First-principles data

crystal & space group & system & functional & remark & E$_{f}$ [eV atom⁻¹] \\
\hline
O$_{6}$PtSr$_{2}$Ti & Fm$\bar{3}$m & - & r²SCAN & - & -2.6 \\
C$_{46}$H$_{44}$N$_{6}$Se$_{2}$ & P$\bar{1}$ & - & rVV10 & - & 0.0 \\
Ag$_{4}$Au$_{5}$Mn & P2/m & - & r²SCAN & not the ground state & -0.1 \\
BaSb$_{2}$Tl$_{4}$ & C2/m & - & r²SCAN & doubtful: it includes the strain energy of another functional's geometry & -0.3 \\
BiNaS$_{2}$ & R$\bar{3}$m & - & PBEsol+D3 & doubtful: it includes the strain energy of another functional's geometry & -0.9 \\
Al$_{5}$Pt$_{3}$Ti & Imm2 & - & PET-OMAD-S (machine-learned potential) & - & -0.8 \\
RuW3Ni2Ag2Al8 & Fmmm & - & LDA & doubtful: it includes the strain energy of another functional's geometry & -0.2 \\
GdMgAsO & P4/nmm & - & MACE-MPA-0 (machine-learned potential) & - & -2.0 \\
Al$_{2}$CoFeMn$_{2}$Rh$_{2}$ & P$\bar{4}$m2 & - & r²SCAN & doubtful & -0.5 \\
BIn$_{4}$P$_{5}$ & I$\bar{4}$m2 & - & PBEsol & - & 0.0 \\
B$_{3}$W$_{2}$ & Cmcm & - & optB86b-vdW & - & -0.2 \\
C$_{12}$H$_{16}$ZnN$_{2}$S$_{8}$ & C2/m & - & r2SCAN+D3(BJ) & - & -0.1 \\
CrFe$_{3}$Zr$_{4}$ & P4/mmm & - & PET-OMat-S (machine-learned potential) & - & -0.1 \\
K$_{2}$MgP$_{2}$Rb$_{2}$ & R$\bar{3}$m & - & PBEsol & - & -0.3 \\
AlN$_{2}$Ti & Cm & - & r2SCAN+rVV10 & doubtful: it includes the strain energy of another functional's geometry & -1.6 \\
AgAl$_{3}$CoNi & I4/mmm & I4/mmm site ordering, fraction of unlike pairs = 100% & HSE06 & doubtful: it includes the strain energy of another functional's geometry & -0.4 \\